{"formula": "YVF7", "sg": "#14", "xc": "r2SCAN+U", "valence-band effective DOS at 300 K [per cm³]": 7.2e+20, "separation of the two highest valence bands in the VBM spin channel [eV]": 0.00, "energy separation between the spin-up and spin-down valence-band maxima [eV]": 2.26}
{"formula": "FeRh4AgGa2", "sg": "P4/mmm", "xc": "r2SCAN meta-GGA", "CIE 1976 lightness": 80, "CIE a*": 0.00, "yellowness (b*)": 2, "C*": 2}
{"formula": "La2PtSi", "sg": "#38", "xc": "r2SCAN meta-GGA", "first-neighbor distance r(Pt–Si) [Å]": 2.67, "first-neighbor distance r(La–Pt) [Å]": 3.13, "first-neighbor distance r(La–Si) [Å]": 3.14}
{"formula": "MnF5", "sg": "#62", "xc": "r2SCAN+U+rVV10", "effective mass of electrons [mₑ]": 4.80}
{"formula": "Ca3LaIn2", "sg": "Pmc21", "xc": "r2SCAN meta-GGA", "elastic constant C11 [GPa]": 67.6, "elastic constant C12 [GPa]": 20.5, "elastic constant C13 [GPa]": 25.0, "elastic constant C22 [GPa]": 64.8, "elastic constant C23 [GPa]": 19.0, "elastic constant C33 [GPa]": 35.1}
{"formula": "V4GaAl4", "sg": "I4/mmm", "xc": "r2SCAN meta-GGA", "mean atoms-in-molecules (AIM) basin volume for V [Å³]": 14.0, "mean atoms-in-molecules (AIM) basin volume for Ga [Å³]": 20.7, "mean atoms-in-molecules (AIM) basin volume for Al [Å³]": 13.9}
{"formula": "Ta5GaGe2", "sg": "#140", "xc": "r2SCAN meta-GGA", "heat of formation [eV per atom]": -0.40}
{"formula": "Li3AgAt4", "sg": "#121", "xc": "r2SCAN+rVV10", "electric field gradient V_zz at Ag [×10²¹ V/m²]": 0.028, "Ag quadrupolar asymmetry parameter η_Q": 0.00, "electric field gradient V_zz at At [×10²¹ V/m²]": 24.0, "At quadrupolar asymmetry parameter η_Q": 0.01}